{"formula": "amorphous Al2O3 slab terminated by 7.2 F per nm²", "case": "inhibitor layer of aniline (bound by aniline → aniline*), 1.11 nm² of surface per supercell", "xc": "ωB97M-V//r2SCAN+rVV10", "remark": "r2SCAN+rVV10 missed its lab check on layers' densities and losses; one more molecule would fit; one patch of a glass that a learned potential made; the slab has a lower form", "saturation coverage (until sites run out or further molecules gain over 0.5 eV less than the first) [molecules per nm²]": 0.9}
{"formula": "ferroelectric Pca2_1 ZrO2(111) film sandwiched between N-terminated MoN(0001) electrodes under short-circuit conditions", "case": "6 cation planes thick, NiAs-type MoN strained to fit the film, abrupt single-domain model, polarization counted from cubic fluorite, at the interface that the polarization points away from", "xc": "r2SCAN+rVV10", "remark": "not checked against measurements; an electrode reconstructed; the film became distorted at an interface", "areal density of contacts from the film's Zr to the electrode's Mo [per nm²]": 6.6, "shortest length of contacts from the film's Zr to the electrode's Mo [Å]": 3.62, "mean length of contacts from the film's Zr to the electrode's Mo [Å]": 3.78}